Simulation summary

When an unsupported (100) nanosheet comprising 6 cationic layers of orthorhombic Pca21-ZrO2 (polar c axis, 1 × (3 O → 2 N) per 26 Å² cell on each surface) is calculated with one-shot HSE06 on r2SCAN+rVV10 orbitals and geometries (remark: not checked against measurements; the k-mesh can miss a band edge), the electron affinity (from the bulk band edge, face with the higher vacuum level) is 2.71 eV and the electron affinity (from the bulk band edge, face with the lower vacuum level) is 2.66 eV.

We ran HSE06 on r2SCAN+rVV10 geometries on an unsupported (001) nanosheet comprising 6 cationic layers of orthorhombic Pca21-HfO2 (polarization along c, per 26 Å² cell: 3 H2O on each side, 1 H⁺ removed from the positive side and added to the negative side) (remark: not checked against measurements; some molecules are loosely bound and turn easily; sensitive to the arrangement of H; the k-mesh can miss a band edge) and found that its electron affinity (from the bulk band edge, polarization's positive face) is 1.03 eV and its electron affinity (from the bulk band edge, polarization's negative face) is -0.22 eV.

When free-standing SnO2 in the rutile structure (P42/mnm, (100) slab, thickness = 6 cation layers) (double-sided adsorption, 2 HF per side per (2×1) cell of 30 Å²) is calculated with one-shot HSE06 on r2SCAN+rVV10 orbitals and geometries (remark: not checked against measurements; sensitive to the arrangement of H; a one-shot gap may be too wide; the k-mesh can miss a band edge), the electron affinity (from the bulk band edge, mean of both faces) is 6.45 eV.

When a free-standing (010) film of 4 cation layers cut from antipolar orthorhombic (Pbca) Hf0.5Zr0.5O2 (indexed on a 10.0 × 5.2 × 5.1 Å cell, Hf and Zr in alternate planes, bare) is calculated with r2SCAN+rVV10 (remark: not checked against measurements; the k-mesh can miss a band edge), the electron affinity (from the bulk band edge, mean of both faces) is 4.54 eV.

When a free-standing (110) film of 4 cation layers cut from α-PbO2-type (Pbcn) TiO2 (indexed on a 4.5 × 5.5 × 4.9 Å cell, bare) is calculated with r2SCAN+rVV10 (remark: not checked against measurements; the k-mesh can miss a band edge), the electron affinity (from the bulk band edge, mean of both faces) is 4.44 eV.

When a freestanding (11-20)-oriented α-Al2O3 (corundum structure, R-3c) film 6 cation layers thick (indexed in a 4.8 × 4.8 × 13.0 Å basis, double-sided replacement of oxygen with NH, 2 per side per 36 Å² cell) is calculated with r2SCAN+rVV10 (remark: not checked against measurements; sensitive to the arrangement of H; the k-mesh can miss a band edge), the electron affinity (from the bulk band edge, mean of both faces) is -0.55 eV.

When an unsupported (0001) nanosheet of 4 cation layers taken from the wurtzite polymorph of ZnO (P6_3mc) (2×2 cell, with 1 × (O²⁻ added on the positive face and O²⁻ taken off on the negative face) per 36 Å² cell) is calculated with one-shot HSE06 on r2SCAN+rVV10 orbitals and geometries (remark: not checked against measurements; the k-mesh can miss a band edge), the electron affinity (from the bulk band edge, polarization's positive face) is 5.22 eV and the electron affinity (from the bulk band edge, polarization's negative face) is 5.26 eV.

When a self-standing CeO2(110) film of 8 cationic layers derived from the bulk Fm-3m fluorite structure (peroxide-type oxygen adsorption on both sides, 2 O per side per 42 Å² cell) is calculated with one-shot HSE06 on r2SCAN+rVV10 orbitals and geometries (remark: not checked against measurements; one-shot gaps come out too wide in this compound; the k-mesh can miss a band edge), the electron affinity (from the bulk band edge, mean of both faces) is 2.90 eV.

We ran one-shot HSE06 on r2SCAN+rVV10 orbitals and geometries on a free-standing (-201) film of 6 cation layers cut from β (C2/m) Ga2O3 (indexed on a 12.2 × 3.0 × 5.8 Å cell, 2×1 cell, with 6 H2O taken up on each face per 45 Å² cell) (remark: not checked against measurements; some molecules are loosely bound and turn easily; sensitive to the arrangement of H; the k-mesh can miss a band edge) and found that its electron affinity (from the bulk band edge, mean of both faces) is 3.77 eV.

When an unsupported MgO(100) film (NaCl structure, Fm-3m, 8 cation layers) (double-sided adsorption, 1 H2O per side per (2×2) cell of 35 Å²) is calculated with r2SCAN+rVV10 (remark: not checked against measurements; sensitive to the arrangement of H; the k-mesh can miss a band edge), the electron affinity (from the bulk band edge, mean of both faces) is -0.20 eV.